Calculated properties

| Compound | System | Theory | Remark | Result |
|---|---|---|---|---|
| amorphous HfO2 with 6.7×10¹⁴ OH/cm² | HfCl4 adsorbed on a full inhibitor layer of ethanol (bound by EtOH + OH* → C2H5O* + H2O; 5.9 per nm²), 1.19 nm² cell | transition-state theory on r2SCAN+rVV10 | not checked against measurements; one patch of a glass that a learned potential made; with estimated vibrations | Arrhenius activation energy of molecular desorption at 250 °C 0.44 eV; log10 of the attempt frequency for molecular desorption in s⁻¹ at 250 °C 16.5; log10 k_des (k_des in s⁻¹) for desorption of the intact molecule at 150 °C 11.3; log10 k_des (k_des in s⁻¹) for desorption of the intact molecule at 250 °C 12.3; log10 k_des (k_des in s⁻¹) for desorption of the intact molecule at 350 °C 12.9 |
| amorphous Al2O3 with 7.2×10¹⁴ OH/cm² | (diethylamino)trimethylsilane adsorbed, 1.11 nm² cell | transition-state theory on rev-vdW-DF2//r2SCAN+rVV10 | not checked against measurements; one patch of a glass that a learned potential made; the slab has a lower form | Arrhenius activation energy of molecular desorption at 250 °C 0.90 eV; log10 k_des (k_des in s⁻¹) for desorption of the intact molecule at 150 °C 8.1; log10 k_des (k_des in s⁻¹) for desorption of the intact molecule at 250 °C 10.2; log10 k_des (k_des in s⁻¹) for desorption of the intact molecule at 350 °C 11.6; log10 k_des (k_des in s⁻¹) for desorption of the intact molecule at 450 °C 12.6 |